Simulation summary

With ωB97M-V/C-PCM//B3LYP-D4, we obtain for the aqueous cleavage of the Ge-Si bond of Ge(SiH3)(OH)2-SiH3 (a cluster model of SiGe) by HF (6 further explicit waters, etchant at 1 mol/L, an alternative to the lowest path found, direct path with no adduct) (remark: this method missed its lab check; ωB97M-V's barriers for Ge and SiGe are far above those from measured etch rates) a Gibbs energy barrier at 25 °C (largest rise from the reactants or any minimum reached first) of 156.8 kJ/mol.
Calculations on a substitutional Rh impurity at the Ti site (Rh_Ti) in hexagonal Ti2AlN in P63/mmc with optB86b-vdW on r²SCAN geometries (remark: not checked against measurements) yield a solution energy (against bulk Rh and bulk Ti) of 2.03 eV.
Calculations on O vacancy with added H near the amorphous ZrO2/amorphous Al2O3 interface (5.2 Å into the a-Al2O3 from interface 1) with DFT-r2SCAN (remark: one site in one model; includes a wider rearrangement of the stack; not checked against measurements) yield a passivation reaction energy (negative if exothermic) exchanging atoms with H2 molecules (Fermi level at mid-gap of amorphous ZrO2) of -1.69 eV.
With ωB97M-V/SMD//B3LYP-D4, we obtain for the solution-phase oxidation by HO2⁻ of the Si–Si linkage in SiH(SiH3)2–SiH3 (a cluster mimicking silicon, with water as solvent) (no further explicit waters, etchant at 1 mol/L, an alternative to the lowest path found, multistep oxidation) (remark: this method missed its lab check; rough, as a constrained structure stands in for a saddle; with so few waters the barrier may be far off) a Gibbs energy barrier at 25 °C (largest rise from the reactants or any minimum reached first) of 30.4 kJ/mol.
With r²SCAN+rVV10, we obtain for the etch step (*N)2(*NH)SiF + FNO(g) → (*N)2SiF2 + *NH(NO) (FNO breaking the Si-N back bond (to *NH)) on (0001) face of beta-Si3N4 bearing 6.0 fluorine atoms and 6.0 NH groups per square nanometer (cell area 1.50 nm²) (remark: one edge is a state of the slab's back) a highest occupied level of the slab (before the step, relative to vacuum) of -6.26 eV and a lowest unoccupied level of the slab (before the step, relative to vacuum) of -1.67 eV.
Calculations on the dissociation of adsorbed HCOOH to adsorbed HCO and OH on the Ru(0001) surface with PF3 preadsorbed at a coverage of 2.9 nm⁻² (supercell area of 1.02 nm²) with r²SCAN+rVV10//rev-vdW-DF2 (remark: not checked against measurements) yield a reaction energy (each species adsorbed separately) of -0.52 eV.
Calculations on the gas-phase proton-transfer reaction TaI5 + CH3SH → Ta(CH3S)I4 + HI with r²SCAN-D4//ωB97X-D3(BJ) (remark: the same calculation in ωB97M-V missed its lab check on transition metals' reaction enthalpies) yield a reaction enthalpy at 298 K of 3.9 kJ/mol.
With r²SCAN+rVV10, we obtain for the band of the C-H stretch of CH3 bonded to Si (one mode per cell) at the reacting site after the step O-H* + HfCl4 → O-HfCl3* + HCl on silylated α-cristobalite SiO2(101) (OSiMe3 coverage 2.4 nm⁻², OH coverage 2.4 nm⁻²) (1.6 nm² surface cell) (remark: one of several forms of this termination; the product may have lower forms) a mean length of the stretching bonds of 1.093 Å and a Cartesian force constant between the bond's two atoms (along the bond) of 30.3 eV/Å².
With TASK on r²SCAN geometries, we obtain for P-4m2 Si3Ge with 7.5×10²⁰ Ti atoms/cm³ occupying 6.25% of the Ge positions (ordered alloy, neutral dopants in a periodic supercell, undoped r2SCAN lattice parameters, without SOC) (remark: not checked against measurements) an energy of the conduction valley at 0.33 of the way from Γ to Z relative to the band edge (undoped host) of 0.254 eV.
Calculations on 3C-SiC (F-43m) with Be on 1.56% of the Si sites (7.6×10²⁰ cm⁻³) (periodic array of neutral dopants, at the undoped r2SCAN lattice, site symmetry 3m, no spin-orbit coupling) with TASK on r²SCAN geometries (remark: not checked against measurements; another form is close in energy, and other methods may prefer it; its carriers are neither clearly free nor bound; the valence band edge is ill-defined) yield a calculated mean energy of the second-lowest minority-spin impurity band in the gap (above the valence band edge) of 0.72 eV, a calculated bottom of the second-lowest minority-spin impurity band in the gap (above the valence band edge) of 0.55 eV, a calculated top of the second-lowest minority-spin impurity band in the gap (above the valence band edge) of 0.90 eV, a filling of the second-lowest minority-spin impurity band in the gap of 0.0 %, a share on Be of the second-lowest minority-spin impurity band in the gap of 6 % and a share on Be's neighbors of the second-lowest minority-spin impurity band in the gap of 47 %.
Calculations on Ti-substituted ZnO (P63mc, Zn-site dopant fraction 6.25%, dopant concentration 2.6×10²¹ cm⁻³) (periodic array of neutral dopants, undoped r2SCAN lattice, site symmetry m, no SOC) with LAK on r²SCAN geometries (remark: not checked against measurements; another form is close in energy, and other methods may prefer it) yield a Fermi level above the conduction band edge of 1.648 eV.
Calculations on the bcc W(110) / 4 atomic planes of W2N (fcc metal with ordered N in half of its octahedral holes)(001) / bcc W(110) junction (layers named in order from the bottom, domain matching 8:3:8 in surface cells, strain within 3%, close-packed rows offset in azimuth by 8° then 8° relative to the preceding layer) with DFT-PBEsol (remark: the same calculation in r2SCAN missed its lab check; an idealized interface; a layer is distorted or partly rebuilt; a lower structure may exist) yield a work of adhesion (between the lower W and the W2N) of 5.40 J/m².
With DFT-r2SCAN, we obtain for a substitutional Sn impurity at the Ga site complexed with a substitutional C impurity at the O site (Sn_Ga–C_O) in monoclinic gallium(III) oxide (most stable geometry for each charge state) (remark: not checked against measurements) a lowest principal value of the elastic dipole (positive if it expands the crystal) (charge +1, Fermi level at the valence band top) of 0.2 eV, a middle principal value of the elastic dipole (positive if it expands the crystal) (charge +1, Fermi level at the valence band top) of 16.8 eV and a highest principal value of the elastic dipole (positive if it expands the crystal) (charge +1, Fermi level at the valence band top) of 17.7 eV.
Calculations on a substitutional Re impurity at the Ga site (Re_Ga) in wurtzite gallium(III) nitride (charge state +2, 2 unpaired electrons, free-carrier scattering neglected, defect concentration 1 × 10²⁰ cm⁻³, directionally averaged) with HSE06 (partly with r²SCAN force constants) + T-matrix and Boltzmann transport (remark: the same calculation in r2SCAN missed its lab check on dopants that give free carriers; the defect's scattering is probably a little low; leaves out scattering by the defect's spin or reorientation; from a small supercell, whose images affect the defect strongly) yield a reduction of the lattice thermal conductivity at 300 K of 62 % and an added thermal resistivity at 300 K of 6.8 m K/kW.
Calculations on the aqueous cleavage of the Zr-O bond of Zr(OH)3-OZr(OH)3 (a cluster model of ZrO2) by OH⁻ (4 further explicit waters, etchant at 1 mol/L, hydrolysis) with ωB97M-V/SMD//B3LYP-D4 (remark: this method missed its lab check; the metal has fewer neighbors than in many solids, so may react far more easily than its film; the metal may hold too few waters; ωB97M-V's barriers on metals are below measured ones; forms with a further bridge, which can be much lower, were left out) yield a gas-phase electronic part of the Gibbs energy barrier at 25 °C of 45.3 kJ/mol, a continuum solvation part of the Gibbs energy barrier at 25 °C of 3.7 kJ/mol, a zero-point part of the Gibbs energy barrier at 25 °C of -2.1 kJ/mol, a thermal enthalpy part of the Gibbs energy barrier at 25 °C of -1.1 kJ/mol and an entropic (-TΔS) part of the Gibbs energy barrier at 25 °C of 0.0 kJ/mol.
Calculations on hydroxylated monoclinic ZrO2 (001) surface with 7.5 bridging OH/nm², after uptake of 5.6 HCl/nm² (1.07 nm² supercell) with HSE06//r²SCAN+rVV10 (remark: a rebuilt layer, which a real surface needn't reach) yield a shift of the vacuum level from the unmodified surface (against the potential deep in the slab) of 1.74 eV.
Calculations on a Hf atom (bonded to 5 O at 1.99 to 2.08 Å and 1 Cl at 2.73 Å; bonded to the added Cl; 2.5 Å into the amorphous HfO2 from the interface) at a Si dangling bond (backed by three Si) with added Cl (charge 0; at the interface) in a stack of HfO2 on (001)-oriented Si with DFT-HSE06 (remark: one small model of the interface) yield an intrinsic-atomic-orbital (IAO) charge of Hf (ground state) of 1.50 e.
With RPBE on r²SCAN geometries, we obtain for Fe diffusion by exchange with a vacancy in cubic ScAl in Pm-3m (substitutional on the Al site, paired with an Al vacancy, chemical potentials limited by the elemental phases or spontaneous vacancy formation, competing compounds neglected) (remark: the same calculation in r2SCAN missed its lab check; the whole cell distorts, so it may depend on the cell's size; an upper bound; diffusion in real samples may be far faster) an activation energy of diffusion with equilibrium vacancies (Sc-rich) of 2.82 eV and an activation energy of diffusion with equilibrium vacancies (Al-rich) of 3.69 eV.
Calculations on v_Ga-mediated Sn_Ga diffusion in zinc blende gallium(III) phosphide (path: the lowest for long-range travel, charge -2) with DFT-HSE06 (remark: a rival form or path lies close; not checked against measurements) yield a migration volume (positive if pressure raises the barrier) of 0.8 Å³, a slope of the migration barrier with tensile biaxial strain in the (001) plane (minimum over orientations) of -75 meV/%, a slope of the migration barrier with tensile biaxial strain in the (001) plane (maximum over orientations) of 89 meV/%, a slope of the migration barrier with tensile strain under uniaxial stress along [110] (minimum over orientations) of -38 meV/% and a slope of the migration barrier with tensile strain under uniaxial stress along [110] (maximum over orientations) of 61 meV/%.
Calculations on an unsupported 6-cation-layer (100) slab cleaved from ferroelectric o-HfO2 (Pca21) (1×2 surface cell, polar axis c, bare, 1 Nb and 1 N replacing Hf and O respectively per 51 Å² cell, dopants in the outermost cation layer) with LDA on r²SCAN+rVV10 geometries (remark: the same calculation in r2SCAN+rVV10 missed its lab check; the doped film is only metastable; the doped film is only metastable with the dopants in the middle) yield a segregation energy from the film's middle (negative if favorable) of -0.826 eV per Nb.
Calculations on substitutional Pd at the Ti site 0.6 Å below the Si/Ti-terminated C54-TiSi2(131) surface (c > b > a cell setting) with BEEF-vdW on rescaled rev-vdW-DF2 geometries (remark: the same calculation in rev-vdW-DF2 missed its lab check on pure metals) yield a substitution energy (Pd taken from solid Pd, Ti returned to solid Ti) of 0.51 eV and a segregation energy (from the like site 4.6 Å deep, negative if this site is favored) of -0.76 eV.
Calculations on an O atom (neighbours Ga at 1.84 Å (which has 4 O), Ga at 1.86 Å (3 O), Zn at 1.91 Å (4 O); 2.99 Å from the defect) at an O vacancy with one H 3.6 Å away (charge 0; as H on metal; the missing O was bonded to 1 In, 2 Ga and 1 Zn; the metals nearest to the vacant site are Ga at 1.8 Å, Zn at 2.7 Å, Ga at 3.0 Å, Ga at 3.4 Å and Ga at 3.7 Å) in a-InGaZnO4 at a low density of 4.75 g/cm³ with LAK on r²SCAN geometries (remark: a learned potential made the glass; this form is never the stable one in HSE06) yield a net s spin on the atom (in its PAW sphere) of 0.010 electrons and a net p spin on the atom (in its PAW sphere) of 0.069 electrons.
Calculations on the reaction Hf(dmae)* + 3 F* → Hf vacancy + HfF3(dmae)(g) (dmae = 2-dimethylaminoethoxide) at a top Hf atom (originally bonded to 6 F) on HfF4(100) (1.52 nm² cell) with rev-vdW-DF2//r²SCAN+rVV10 (remark: not checked against measurements) yield a desorption energy of the etch product of 3.45 eV.
With optB86b-vdW on r²SCAN geometries, we obtain for Rh diffusion by exchange with a vacancy in cubic tantalum monocarbide (TaC) in Fm-3m (substitutional on the Ta site, paired with V_Ta) (remark: not checked against measurements) a solute-vacancy binding energy (positive if they attract) of 0.33 eV.